Computed values

## Ba2N4Os (P21/m), temperature: 300
DFT-r2SCAN results
4-phonon to total scattering rate ratio for heat-carrying modes (phonon BTE, r2SCAN, 300 K): 20 %
cutoff MFP giving half of the total lattice thermal conductivity at 300 K by the BTE with the r2SCAN meta-GGA: 8.1 nm

## Ba2IP7 (P21/m)
r²SCAN+rVV10 results
4-phonon to total scattering rate ratio for heat-carrying modes (phonon BTE, r2SCAN, 300 K): 10 %
largest eigenvalue of κ_lat (r2SCAN, phonon BTE, T = 300 K): 1.45 W/(m K)